compound & symmetry & case & theory & remark & result & experiment \\
\hline
Fe$_2$Tl & Cmmm & - & r2SCAN meta-GGA & not the ground state & density of states within about 0.4 eV of the Fermi level 0.514 states/eV per atom; largest spin moment on one atom 2.732 μB & - \\
Al$_4$N$_3$F$_3$ & C2 & - & DFT (PBE) & - & electron effective mass 0.34 m_e & - \\
rock-salt magnesium telluride & - & +1% uniaxial strain along [111] & GW (G0W0 from PBEsol) & - & calculated band gap 1.15 eV & unstrained MgTe (phase not stated): band gap 3.49 eV \\
Ag$_3$Cu$_2$NiSb$_2$ & Amm2 & - & DFT (PBEsol) & - & density of states within about 0.2 eV of the Fermi level 0.358 states/eV per atom & - \\